| Formula | Symmetry | System | Method | Elastic shear modulus [GPa] | Young modulus [GPa] | lab value |
|---|---|---|---|---|---|---|
| RbLiO | Pnma | - | r2SCAN+rVV10 | 15 | 41 | - |
| LaRh3B2 | P6/mmm | no spin | r²SCAN | 98 | 254 | - |
| BaPbTi2O6 | P4mm | - | r²SCAN | 56 | 138 | - |
| rock-salt manganese(II) oxide | - | - | r²SCAN | 62 | 165 | shear modulus 68.49 GPa (rock salt, 296 K, Hill average of single-crystal constants, pulse ultrasonics), Young's modulus 173 GPa (cubic, 293 K, polycrystal average from single-crystal data) |
| PrFe2Si2 | I4/mmm | - | PBE | 79.5 | 196 | - |
| TiAl3-type Pd3Tl | - | - | r²SCAN | 42 | 114 | - |
| YCu2 | Imma | - | PBE | 21 | 59 | - |
| Y2MgMnO6 | P21/c | - | PBE | 89 | 227 | - |
| Ti2Cu2In | I4/mmm | - | r²SCAN | 63.5 | 162 | - |
| TbNiAl | P-62m | - | r²SCAN | 33 | 90 | - |
| V3B2 | P4/mbm | - | PBE | 201 | 478 | - |
| Tl4HgSeS2 | C2/m | - | r2SCAN+rVV10 | 9 | 24 | - |
| FeSi-type ruthenium monosilicide | - | - | r2SCAN+rVV10 | 117 | 300 | - |
| Tl2Ti(BO3)2 | R-3 | - | r2SCAN+rVV10 | 27 | 65 | - |
| NaOH | Cmcm | - | r2SCAN+rVV10 | 29 | 72 | - |
| Ti3In | I4/mmm | - | r²SCAN | 58 | 147 | - |
| HoIr | Pm-3m | - | PBE | 31 | 86 | - |
| RbSc2Cl2F5 | I4/mmm | - | r2SCAN+rVV10 | 20 | 49 | - |
| Gd2AgAu2 | I4mm | - | r²SCAN | 30 | 80 | - |
| Ti2W4Ni3B6 | Immm | - | r²SCAN | 211.1 | 515 | - |
| Li4Hf4Os3 | I4/mmm | - | r²SCAN | 40 | 98 | - |
| OsNb4N3H2 | P-6m2 | no spin | r²SCAN | 125 | 328 | - |
| selenium dioxide | P1 | - | r2SCAN+rVV10 | 10 | 26 | - |
| U4O11 | C2/m | - | r2SCAN+U | 44 | 119 | - |
| RbFeCuAs2 | I-4m2 | - | r²SCAN | 22 | 54 | - |
| La5HgN2 | Cmmm | - | r²SCAN | 32 | 83 | - |
| ZrWFe | Cmcm | - | PBE | 62 | 167 | - |
| Tl2MnGeTe4 | I-42m | - | r²SCAN | 12 | 30 | - |
| Li6CaPb2 | P-3m1 | - | r²SCAN | 20.1 | 48 | - |
| NaBH4 | R3 | - | r²SCAN | 6 | 16 | - |
| Cu3Co4O12 | Im-3 | - | PBE | 91 | 228 | - |
| CrMn | Pm-3m | - | r²SCAN | 62.1 | 149 | - |